1. YF3 (Pm-3m), started as Pm-3m: DFT-HSE06 calculated lowest direct bandgap 9.704 eV
2. NaCl-type HoN: DFT-PBE net spin moment 2.0 μB/atom [experiment: saturation moment per atom 4.6 μB (0 K)]
3. ordered W0.75Mo0.25Si2 (No. 65), ε_biax = +1% in the (100) plane: DFT-PBE strain energy per atom 4.484 meV/atom, ⟨σ∥⟩ (tension positive) 5.237 GPa
4. InAlSb2 (P3m1), +0.75% uniaxial strain along [11-20]: DFT-r2SCAN minimum optical phonon frequency ω_min at the Γ point (imaginary modes negative) 39.77 cm⁻¹
5. In6P3As2Sb (No. 115), uniaxially strained by -1.2% along [110]: DFT-PBEsol cell length a 4.269 Å, lattice parameter c 18.23 Å, crystal density 5.266 g cm⁻³, average distance from each atom to its closest neighbor 2.596 Å, distance from indium to the closest atom in its first coordination shell 2.570 Å, longest In–X distance (X = first-shell neighbor) 2.763 Å
6. ordered Hf0.5Zr0.5O2 (No. 115), (001) biaxial strain, ε∥ = +1.6%, ε⊥ = 0: DFT-r2SCAN strain energy per atom 10.40 meV/atom, ⟨σ∥⟩ (tension positive) 9.392 GPa
7. ordered Sn0.25Si0.75 (No. 160): WC (remark: doubtful: the gap is so narrow that the bands may be crossed or inverted) calculated energy band gap 0.1 eV
8. ordered RbCl0.75Br0.25 (No. 47): DFT (LDA) harmonic average of the effective mass of holes over crystal directions 0.982 m₀
9. ordered W0.5Mo1.5N (No. 44), ε_biax = -1.5% in the (001) plane: PET-OMat-S (machine-learned potential) strain energy per atom 10.67 meV/atom, ⟨σ∥⟩ (tension positive) -9.430 GPa
10. Cs3BrI2 (No. 139), ε_biax = -0.75% in the (001) plane: B3LYP calculated lowest direct bandgap 5.366 eV
11. B3 AlAs, ε_biax = -0.5% in the (001) plane: DFT-PBE crystal density 3.613 g cm⁻³, average distance from each atom to its closest neighbor 2.478 Å, distance from arsenic to the closest atom in its first coordination shell 2.478 Å, longest As–X distance (X = first-shell neighbor) 2.478 Å, strain component in the direction normal to (001) 0.470 % [experiment: unstrained AlAs (zincblende, F-43m): density 3.717 g/cm³ (300 K)]
12. NbW (No. 166): SevenNet-0 (machine-learned potential) (remark: doubtful: it relaxed to a cell whose proportions differ from the given one's by over 8%) formation enthalpy 0.0 eV/atom
13. SrAg2Si2 (I4/mmm), +3% biaxial strain in the (001) plane: DFT-r2SCAN near-Fermi-level density of states (DOS, window half-width ≈ 0.2 eV) 0.317 states/eV per atom, ⟨σ∥⟩ (tension positive) 3.228 GPa
14. gamma-Si3N4, (001) biaxial strain, ε∥ = +1%, ε⊥ = 0: GFN1-xTB (tight binding) strain energy per atom 3.285 meV/atom, ⟨σ∥⟩ (tension positive) 5.697 GPa
15. ordered Sc0.6Ga0.4N (No. 12): DFT-PBE cell volume per atom 11 Å³/atom
16. Pb2HfSnO6 (No. 25), ε_biax = +1% in the (010) plane: DFT-r2SCAN calculated energy band gap 3.2 eV